Calculated properties

NbNi2Al3 (space group P4/mmm) / DFT-r2SCAN / a 2.860 Å / lattice parameter c 9.753 Å / D_calc 6.063 g/cm³ / avg. NN distance rNN 2.532 Å
LaIrNbO6 (space group P-31c) / DFT-r2SCAN / D_calc 6.899 g/cm³ / avg. NN distance rNN 2.049 Å / a 5.255 Å / lattice parameter c 10.47 Å / ⟨dNN⟩ (Nb site, 6-fold coordination) 1.997 Å
TaIr3Al2 (space group P4/mmm) / PET-OMAD-S (machine-learned potential) / isotropic shear modulus μ (Hill approximation) 122.6 GPa / isotropic Young's modulus in the Voigt–Reuss–Hill (VRH) scheme 315.2 GPa / elastic stiffness c11 430.1 GPa / elastic stiffness c12 135.2 GPa / elastic stiffness c13 181.3 GPa / elastic stiffness c33 349.6 GPa
CoPd2IrGe8 (space group C2), at 3 GPa / PET-OMAD-S (machine-learned potential) / cell volume per atom 15.7 Å³/atom
ordered Sn0.25Ge0.75S0.25Te0.25Se0.5 (space group Aem2) / DFT-PBEsol (remark: doubtful: the cell's symmetry or starting geometry may have kept it from a lower structure) / formation energy per atom -0.24 eV atom⁻¹
BaSr2Bi2O6 (space group I4/mmm) / DFT-HSE06 / theoretical minimum direct band gap 1.970 eV / directionally averaged hole effective mass (harmonic mean) 0.268 m_0
21H-carborundum (space group P3m1), biaxially strained by +1.5% in the (0001) plane / DFT-r2SCAN / εs 10.1; vs measured: unstrained SiC (6H, P63mc): static permittivity = 9.8 (300 K)
Ti5Fe3 (space group Cmmm) / DFT (LDA) / formation energy per atom -0.32 eV atom⁻¹
Cs3KAg2As2 (space group Pm) / DFT (LDA) / theoretical band gap Eg 0.80 eV
ZrNbF6 (space group Fm-3m) / SCAN (remark: doubtful: a missing or small moment may come from starting with too little spin, or none) / DOS within ~0.2 eV of EF 1.149 states/eV per atom
BaFe2As4O14 (space group C2/c), constrained to the BaFe2P4O14 lattice / DFT-r2SCAN / largest on-site spin moment 4.173 μB
sulfurous dichloride (space group P21/m) / r2SCAN+D4 (remark: doubtful: it includes the strain energy of another functional's geometry) / formation energy per atom -0.72 eV atom⁻¹
MgTiPd4 (space group Cmmm), on the lattice of MgTiAu4 / DFT (LDA) / DOS within ~0.2 eV of EF 0.716 states/eV per atom
Ti6Co5Ir (space group Immm), under uniaxial strain of +2% in the [010] direction, other dimensions fixed / DFT-r2SCAN / total magnetic moment per atom 0.45 μ_B/atom
Hf2FeNi9 (space group P4/mmm) / MACE-MPA-0 (machine-learned potential) (remark: without LO-TO splitting) / maximum zone-center phonon frequency (no LO-TO splitting) 254 cm^-1
Sr2GaSiAs (space group P21/m) / SOGGA11 / formation energy per atom -0.72 eV atom⁻¹
Ir6CoNi (space group C2/m), 120° spin spiral / DFT-PBEsol (remark: doubtful) / largest on-site spin moment 0.296 μB / relative energy vs. the run started with all spins parallel 5.112 meV per Co atom
Fe4Ni5 (space group I4/m) / DFT-PBEsol / DOS within ~0.2 eV of EF 0.969 states/eV per atom / spin polarization P close to the Fermi level -59.65 % / largest on-site spin moment 2.573 μB
Zr3NbTi2Ge4 (space group Amm2) / PBEsol+SOC / theoretical band gap Eg 0.00 eV
monoclinic benzene (C6H6) (space group P21/c), at 3 GPa / r2SCAN+D3(BJ) / conduction-band effective mass 1.06 m_0
MoRu4Co3 (space group Cmm2), at 4.5 GPa / DFT-r2SCAN / cell volume per atom 12.6 Å³/atom
MgAgCl3 (space group P-31m) / PET-OMAD-S (machine-learned potential) / incompressibility 22 GPa
Zn2MgSi2O7 (space group P-421m) / DFT-PBEsol / conduction-band effective mass 0.36 m_0
CrFe4Rh (space group F-43m) / DFT-PBEsol (remark: doubtful) / cell volume per atom 11.5 Å³/atom